Simulation summary

Crystal  Space group  Theory  Remark  Magnetic moment [μB/atom]
OsW17S36  Amm2  vdW-DF3-opt2  -  0.0
Y2ZrN3  P-3m1  DFT (r2SCAN)  -  0.0
MnPdTeO6  P312  r²SCAN+U  -  0.0
Ag5Nb8O24  P1  DFT (r2SCAN)  the magnetic order is undecided  0.1
NaGeP  P63mc  r²SCAN+rVV10  -  0.0
FeCo7  Fm-3m  DFT (r2SCAN)  -  1.9
Ti5Re3Ru  P3m1  DFT (r2SCAN)  the magnetic order is undecided  0.0
In23SnGeBi23  Pm  r²SCAN+rVV10  -  0.0
GeW18S35  P3m1  vdW-DF3-opt2  -  0.0
calcium zirconate  R3c  DFT (r2SCAN)  -  0.0
ordered Ta0.5Nb0.5C  P4/nmm  DFT (r2SCAN)  -  0.0
Ti12Ta6Sn5C12Sb4  P-62m  DFT (r2SCAN)  -  0.0